## Pb4Cs3F12 (space group No. 229)
r2SCAN meta-GGA results
volume: 22.5 A^3/atom

## Y2CuSi3 (space group Fmmm)
r2SCAN meta-GGA results
volume: 18.7 A^3/atom

## GePO5H (space group No. 14)
r2SCAN meta-GGA results
calculated lowest direct bandgap: 4.42 eV

## C7H8S3 (space group P212121)
r²SCAN+rVV10 results
C–H nearest-neighbor distance: 1.08 angstrom
nearest-neighbour C–C distance: 1.37 angstrom
C–S nearest-neighbor distance: 1.71 angstrom

## GaCoTi4 (space group No. 124)
r2SCAN meta-GGA results
magnitude of the Co quadrupole coupling constant: 24.1 MHz
highest nuclear quadrupole resonance frequency of cobalt: 5.17 MHz
electric field gradient (EFG) V_zz at gallium nuclei: 5.13 ×10²¹ V/m²
η_Q(Ga): 0.00
magnitude of the Ga quadrupole coupling constant: 21.2 MHz
highest nuclear quadrupole resonance frequency of gallium: 10.6 MHz

## SnAuSc2 (space group No. 139)
r2SCAN meta-GGA results
unscreened Drude plasma energy: 4.43 eV
minimum Drude plasma frequency over polarization directions: 3.72 eV
lowest-energy plasmon: 13.53 eV
solar absorptivity of the opaque material: 48 %
visible light transmittance of a 10 nm film: 37 %
hyperbolic window width: 0.00 eV

## SnSc6S4 (space group No. 63)
r2SCAN meta-GGA results
single-crystal elastic constant C44: 39.8 GPa
single-crystal elastic constant C55: 49.4 GPa
single-crystal elastic constant C66: 77.3 GPa

## IrPd2Al8 (space group C2/m)
r2SCAN meta-GGA results
remark: metallic, and in good metals electrons carry most of the heat
bulk/shear modulus ratio: 2.36
speed of sound (longitudinal): 5.84 km s⁻¹
v_t: 3.04 km s⁻¹
average acoustic velocity: 3.40 km s⁻¹
Debye temp.: 403 K
lower limit of lattice thermal conductivity: 1.1 W/m·K